Computed values

The reaction Si-O + HCl → Si-Cl + H-O of one molecule with one Si-O bond in borosilicate glass (BSG) with 4 B atoms per 15 Si atoms (Si$_{30}$B$_{8}$O$_{72}$ cell) (at one 1.62 Å bond picked as typical, with the attacked Si bonded to 4 O, and the leaving O to 2 Si at an angle of 151° to the bond) was studied in r2SCAN+rVV10 (remark: the glass is a bond-switching model), where its theoretical gap of the cell at Γ (before the molecule comes) equals 6.21 eV, its theoretical gap of the cell at Γ (with the molecule beside it, before it reacts) equals 6.22 eV, its theoretical gap of the cell at Γ (at the transition state) equals 5.46 eV and its theoretical gap of the cell at Γ (in the product) equals 5.91 eV.
Within r2SCAN on HSE06 geometries, substitutional Rh on the Zr site (Rh$_\text{Zr}$) in m-O$_{2}$Zr (charge +2, spin 3/2, about C1 symmetry, nucleus: Zr with 7 O at 2.03 to 2.29 Å, 3.8 Å from the atom with the most spin) (remark: a lower, rearranged state exists) is found to have a net spin on the atom (in its Voronoi cell) of -0.013 electrons.
(111) cleavage with Ag replacing Cu atoms at the fracture plane in Cu in Fm$\bar{3}$m (18.09 Ag per nm² or 1 per primitive cell of the plane, neutral cell, cut between atomic planes 2.06 Å apart) was studied in RPBE on rescaled r2SCAN geometries (remark: not checked against measurements), where its relaxed work of separation (both faces together) equals 1.402 J/m².
Within r2SCAN+rVV10 with HSE06 band edges, substitutional Ir on the Al site (Ir$_\text{Al}$) in Al$_{2}$AsSb in P$\bar{4}$m2 (an ordered alloy) (remark: a charge may not be stable) is found to have a highest stable charge of 2 e and a lowest stable charge of -1 e.
Within PBEsol ΔSCF on r2SCAN geometries, the Mg-Ga pair (Mg$_\text{Ga}$–Ga$_\text{i}$) in beta-Ga$_{2}$O$_{3}$ (charge 0, on the Ga site with 6 O at 1.94 to 2.08 Å, atom: Ga with 3 O at 1.79 to 1.94 Å, 1 Ga at 2.22 Å and 1 Mg at 2.56 Å, part of the defect) (remark: such values missed their lab check, which had only other elements) is found to have a core-level Ga 2p binding-energy shift (relative to the mean over Ga's sites in the perfect crystal) of -0.50 eV.
Within HSE06 on r2SCAN geometries, an O atom (bonded to 4 In; 3.28 Å from the defect) at interstitial H (charge -1; as a hydroxyl; nearest metals In at 2.4 Å, Ga at 2.5 Å, In at 2.8 Å, In at 2.8 Å and In at 3.2 Å) in amorphous indium gallium zinc oxide with an atomic ratio of In:Ga:Zn = 2:1:1 (remark: such values missed their lab check; a learned potential made the glass; it may ionize in a larger cell; metals trap two of the electrons, and in HSE06 such forms are almost never as stable as charge +1; includes a lasting rearrangement of the glass) is found to have a quadrupole coupling C_Q of ¹⁷O of -3.12 MHz.
Within r²SCAN, an O atom (bonded to 2 In and 2 Zn; 3.41 Å from the defect) at an O vacancy holding one H (charge -1; as H on metal; the missing O was bonded to 2 In and 2 Zn; nearest metals In at 1.6 Å, In at 2.0 Å, Zn at 2.1 Å, Zn at 3.2 Å and Zn at 3.5 Å) in amorphous indium gallium zinc oxide with an atomic ratio of In:Ga:Zn = 5:1:3 (remark: such values missed their lab check; a learned potential made the glass; metals trap two of the electrons, and in HSE06 such forms are almost never as stable as charge +1) is found to have a quadrupole coupling C_Q of ¹⁷O of 2.67 MHz and a field-gradient asymmetry η of 0.07.
Within PBEsol, an SnS-type monolayer of PbTe (relaxed from a polar start) (remark: not checked against measurements; it has no polar well) is found to have a lattice constant along the armchair axis of 4.554 Å, a lattice constant along the zigzag axis of 4.553 Å, a thickness between its outer atomic planes of 3.32 Å and a polar displacement of the metals along the armchair axis of 0.000 Å.
Si migration by the vacancy mechanism in VN in P-6m2 (on V's site, paired with a vacancy of V, rich limits set by the pure elements or spontaneous vacancies, ignoring other compounds) was studied in PBEsol on r2SCAN geometries (remark: the same calculation in r2SCAN missed its lab check; a structure wasn't relaxed in its final electronic state; diffusion in real samples may be far faster), where its activation energy of diffusion with equilibrium vacancies (V-rich) equals 7.02 eV and its activation energy of diffusion with equilibrium vacancies (N-rich) equals 4.26 eV.
Within RPBE//rev-vdW-DF2, the reaction Mo((CH3)3CN)2* → Mo((CH3)3CN)* + (CH3)3CN* on Mo/N-terminated β-Mo2N(001) (remark: this method puts whole depositions too far uphill; the program warned about an electronic state) is found to have a reaction energy (each species adsorbed separately) of 1.34 eV.
Pmc21 MgZnO$_{2}$ doped with 2.6×10^21 cm^-3 Sb on Zn sites (12.5% substitution) (ordered alloy, periodic array of neutral dopants, at the undoped r2SCAN lattice, site symmetry m, no spin-orbit coupling) was studied in TASK on r2SCAN geometries (remark: not checked against measurements; the host is distorted throughout the cell; another form is close in energy, and other methods may prefer it), where its theoretical mean energy of the minority-spin Sb s level in the gap (above the valence band edge) equals 1.37 eV, its theoretical bottom of the minority-spin Sb s level in the gap (above the valence band edge) equals 1.14 eV, its theoretical top of the minority-spin Sb s level in the gap (above the valence band edge) equals 1.47 eV, its filling of the minority-spin Sb s level in the gap equals 100 % and its share on Sb of the minority-spin Sb s level in the gap equals 27 %.
Within PBEsol, a single Mg adatom at an A step (with a square microfacet) of Ir(111) (remark: the same calculation in r2SCAN+rVV10 missed its lab check on metal adatoms) is found to have an adsorption energy at the step's foot, from the free atom (negative if bound) of -3.956 eV.
A surface Co atom (bonded to 9 Co, and to Cl and Ti of the adsorbate; 0.1 Å above the adsorbate-free surface's top heavy atom; one of 2 alike) beside the adsorbed product of the step TiCl3* → TiCl2* + Cl* (earlier: TiCl4 dissociates at its bond to Cl) on Co(0001) (clean surface) (coverage 1.19 per nm²) was studied in r2SCAN+rVV10 (remark: the product may have lower forms), where its shortest bond length Co-Co equals 2.43 Å, its longest bond length Co-Co equals 2.50 Å, its bond length Co-Cl (to the adsorbate) equals 2.54 Å and its bond length Co-Ti (to the adsorbate) equals 2.80 Å.
Within HSE06, hydrogen interstitial near the interface between monoclinic ZrO$_{2}$(001) and amorphous SiO$_{2}$ (6.8 Å into the amorphous SiO2 from interface 2, bonded to 1 O at charge +1, bonded to 1 Si at charge -1, Fermi level at the VBM of monoclinic ZrO2, against H2 molecules) (remark: one site in one model; not checked against measurements) is found to have a formation energy (charge 0) of 2.35 eV and a formation energy (charge -1) of 6.04 eV.
Within r2SCAN+rVV10, a top Ga atom (originally bonded to 3 N and 2 Cl) carrying 1 OiPr (the surface has 1 Cl fewer) on (0001) surface of GaN with an Cl : top-Ga ratio of 3 : 4 (1.05 nm² cell) (remark: the polar slab has an unscreened field) is found to have a Bader charge of the Ga atom of 1.73 e, a total Bader charge of the ligands of -0.62 e, an outward displacement of the Ga atom of 0.03 Å, a length of the Ga atom's shortest bond to the surface of 1.94 Å and a number of the Ga atom's remaining bonds to the surface of 4.
Within LDA, single-layer SnS-type Ge$_{2}$STe with upper Ge/S and lower Ge/Te atoms (in a form with no polar shift, on the polar form's lattice) (remark: not checked against measurements; the gap closes away from the polar form, so it's sensitive to the k-mesh) is found to have an energy relative to the polar form of 145.75 meV per 4-atom cell.
Co(CO)$_{4}$* → Co(CO)$_{3}$* + CO* on the Co/Si-terminated CoSi(100) surface with 20.5 preadsorbed Co atoms/nm² (1.17 nm² cell) was studied in harmonic transition-state theory on optB88-vdW//rev-vdW-DF2 (remark: the same calculation in rev-vdW-DF2 missed its lab check on clean surfaces' barriers; an adsorbed state may be short-lived; it may split as it lands; may be too fast, as any rise to the separated fragments isn't counted), where its log10 of the forward rate constant in s⁻¹ (200 °C) equals 12.5, its log10 of the forward rate constant in s⁻¹ (300 °C) equals 12.5 and its log10 of the forward rate constant in s⁻¹ (400 °C) equals 12.6.
C on O's site next to Nb on Hf's site in monoclinic HfO2 in P21/c (charge -2, spin 1/2, on the O site with 4 Hf at a mean 2.20 Å, about C1 symmetry, nucleus: Hf with 7 O at 2.05 to 2.27 Å, 3.43 Å from the atom with the most spin) was studied in r2SCAN on HSE06 geometries (remark: hardly checked against measurements for such a metal; the isotropic part lacks core polarization), where its isotropic ¹⁷⁷Hf hyperfine coupling a equals 10.2 MHz and its axial ¹⁷⁷Hf hyperfine coupling b (A∥ = a + 2b) equals -0.22 MHz.
Si-Si oxidation in the Si(SiH$_{3}$)F$_{2}$-SiH$_{3}$ silicon cluster model by H$_{2}$O$_{2}$(aq) (no further explicit waters, etchant at 1 mol/L, one-step oxidation) was studied in DLPNO-CCSD(T)/CBS//B3LYP-D4 plus ωB97M-V/SMD solvation (remark: this method missed its lab check; the change with temperature is unreliable; a closed shell was kept, though an open one is lower), where its log10 of the Eyring rate per bond in s⁻¹ (80 °C, 1 mol/L of etchant) equals -5.4.
Within RPBE//rev-vdW-DF2, AlH3(N(CH3)3) adsorbed on Al/Ir-terminated IrAl(110) precovered with 3.9 Al per nm² (1.02 nm² cell) (remark: the same calculation in rev-vdW-DF2 missed its lab check on clean surfaces; the surface itself rearranges) is found to have an adsorption energy (negative if bound) of -1.17 eV.
A C atom (in CH3; bonded to 3 H, and to Au of the surface) of the adsorbed product of the step AlMe3 → AlMe2* + Me* on bare Au(111) (coverage 0.86 per nm²) was studied in RPBE ΔSCF on r2SCAN+rVV10 geometries (remark: not checked against measurements; the real surface's full reconstruction is left out; the product may have lower forms), where its core-level C 1s binding-energy shift (relative to C bonded to 3 H and Al in gaseous AlMe3, after adding the adsorbate-free surface's work function) equals -1.60 eV.
Au on Si's site next to Sb on Si's site in diamond cubic Si in Fd-3m (charge 0, spin 1, about C3v symmetry, nucleus: Si with 4 Si at 2.36 Å, 7.69 Å from the atom with the most spin, mean of 6 alike) was studied in PBEsol on HSE06 geometries (remark: the ground state is unsure; the isotropic part lacks core polarization), where its isotropic ²⁹Si hyperfine coupling a equals -3.98 MHz and its axial ²⁹Si hyperfine coupling b (A∥ = a + 2b) equals -1.09 MHz.
antipolar orthorhombic (Pbca) Hf0.5Zr0.5O2 with La on 6.25% of the cation sites and Ta on 6.25% of the cation sites (clamped to the polar phase's (001) plane at 0% biaxial strain, in its own lowest orientation, one quasi-random Hf14Zr14La2Ta2O64 cell) was studied in PBEsol (remark: not checked against measurements), where its shortest edge of the pseudocubic cell equals 5.045 Å, its middle edge of the pseudocubic cell equals 5.072 Å and its longest edge of the pseudocubic cell equals 5.263 Å.
Within rev-vdW-DF2//r2SCAN+rVV10, the etch step *RuF + *F → RuF2(g) (the Ru is an adatom, and takes F from the terrace) on RuAl(110) at a terrace F density of 1.0 per nm² (1.00 nm² cell) (remark: not checked against measurements; its electronic state is in doubt; r2SCAN+rVV10's magnetism here may be an artefact) is found to have an activation barrier of 0.96 eV.
Within r²SCAN, Ir replacing Hf at the I$_{2}$ fault, (0001) plane, in Hf in P6$_{3}$/mmc is found to have a distance from Ir to its nearest atom (on the site nearest the fault plane) of 2.671 Å, a distance from Ir to its nearest atom (far from the fault) of 2.641 Å and a relaxation volume (far from the fault) of -8.0 Å³.
Within PBE0-D3(BJ)/SMD//B3LYP-D4, the aqueous cleavage of the Si-N bond of Si(NH2)2(OH)-NHSiH3 (a cluster model of silicon nitride) by OH⁻ (2 further explicit waters, etchant at 1 mol/L, associative path) (remark: this method missed its lab check; the change with temperature is unreliable; ωB97M-V's Si-N barriers are far below those from measured etch rates) is found to have a log10 of the Eyring rate per bond in s⁻¹ (80 °C, 1 mol/L of etchant) of 2.5.
gaseous SnMe3(SMe) (name: (methanethiolato)trimethyltin) was studied in CCSD(T)//ωB97X-D3(BJ) (remark: not checked against measurements; the ion is at best metastable), where its adiabatic electron affinity equals -0.12 eV and its anion vertical detachment energy equals 1.30 eV.
Within harmonic transition-state theory on rev-vdW-DF2, CH$_{2}$NCHCH(a) → CHCHN(a) + CH$_{2}$(a) at the Al-terminated Ni$_{2}$Al$_{3}$(10$\bar{1}$1) surface (remark: this method missed its lab check on barriers) is found to have a log10 of the forward rate constant in s⁻¹ (200 °C) of 2.2, a log10 of the forward rate constant in s⁻¹ (300 °C) of 4.3, a log10 of the forward rate constant in s⁻¹ (400 °C) of 5.7 and a log10 of the backward rate constant in s⁻¹ (300 °C, per site at unit coverages) of -3.7.
Within harmonic transition-state theory on optB88-vdW//rev-vdW-DF2, the loss of one F atom from adsorbed HfNF$_{2}$ to the Hf/N-terminated HfN(100) surface, leaving HfNF* and F* (remark: the same calculation in rev-vdW-DF2 missed its lab check on barriers) is found to have a log10 of the forward rate constant in s⁻¹ (200 °C) of 1.3, a log10 of the forward rate constant in s⁻¹ (300 °C) of 3.4, a log10 of the forward rate constant in s⁻¹ (400 °C) of 4.8 and a log10 of the backward rate constant in s⁻¹ (300 °C, per site at unit coverages) of 5.1.
The C-Ti pair (C$_\text{O}$–Ti$_\text{Hf}$) in HfO$_{4}$Zr in Pc (polar orthorhombic phase, Hf and Zr in alternate (001) planes, charge +1, spin 1/2, on the O site with 2 Hf and 1 Zr at a mean 2.11 Å, about C1 symmetry, nucleus: O with 2 Hf at 2.12 to 2.24 Å and 2 Zr at 2.15 to 2.24 Å, 4.75 Å from the atom with the most spin) was studied in r2SCAN on HSE06 geometries (remark: this charge is never the stable one; in a test radical the isotropic part was over 25% off the all-electron value), where its isotropic ¹⁷O hyperfine coupling a equals -8.48 MHz and its axial ¹⁷O hyperfine coupling b (A∥ = a + 2b) equals -1.48 MHz.
Within PBEsol on HSE06 geometries, the S-vacancy pair (S$_\text{Ge}$–V$_\text{Ge}$) in alpha-Ge (at the measured lattice, charge -1, spin 1/2, about Cs symmetry, nucleus: Ge with 3 Ge at 2.48 to 2.53 Å, with the most spin, mean of 2 alike) (remark: probably depends on the cell's size; sensitive to the k-mesh) is found to have a net spin on the atom (in its Voronoi cell) of 0.117 electrons.
Within ωB97X-D3(BJ), the pre-reaction complex of the gas-phase protolysis Ta(CH$_{3}$)$_{3}$(OH)Cl + H$_{2}$O → Ta(CH$_{3}$)$_{3}$(OH)$_{2}$ + HCl (singlet) is found to have an entropy at 298 K and 1 bar relative to the separated reactants of -139.7 J/(mol K) and a total Hirshfeld charge on the first reactant's atoms of -0.17 e.